First-principles data

| compound | theory | remark | log10 of the high-pressure rate constant in s⁻¹ (200 °C) | log10 of the high-pressure rate constant in s⁻¹ (300 °C) | log10 of the high-pressure rate constant in s⁻¹ (400 °C) |
|---|---|---|---|---|---|
| the gas-phase reaction InMe2(NMe2) → InHMe2 + MeN=CH2 | transition-state theory on CCSD(T)//PBE0-D3(BJ) | not checked against measurements | -2.6 | 0.2 | 2.3 |
| gas-phase reaction SiMe3(NEt2) → SiHMe3 + EtN=CHMe | transition-state theory on PBE0-D3(BJ) | not checked against measurements | -23.7 | -17.3 | -12.8 |
| gas-phase reaction Hf(NMe2)3(NEt2) → HfH(NMe2)3 + EtN=CHMe | transition-state theory on PBE0-D3(BJ) | not checked against measurements; the saddle lies below the separated products | -5.6 | -2.3 | 0.0 |
| gas-phase reaction InMe2(vinyl) → InHMe2 + C2H2 | transition-state theory on ωB97M-V//PBE0-D3(BJ) | not checked against measurements | -11.1 | -6.8 | -3.8 |
| the gas-phase reaction Sc(tBu)3 → ScH(tBu)2 + Me2C=CH2 | transition-state theory on r2SCAN-D4//PBE0-D3(BJ) | not checked against measurements; the saddle lies below the separated products | 5.8 | 7.1 | 8.1 |
| gas-phase reaction GeH3(NEtMe) → GeH3(NHMe) + C2H4 | transition-state theory on PBE0-D3(BJ) | not checked against measurements | -16.0 | -10.9 | -7.3 |
| the gas-phase reaction SiH3(nPr) → SiH2 + C3H8 | transition-state theory on r2SCAN-D4//PBE0-D3(BJ) | not checked against measurements | -16.6 | -11.3 | -7.5 |
| gas-phase reaction BH2(OtBu) → BH2(OH) + Me2C=CH2 | transition-state theory on ωB97M(2)//PBE0-D3(BJ) | not checked against measurements | -12.0 | -7.4 | -4.2 |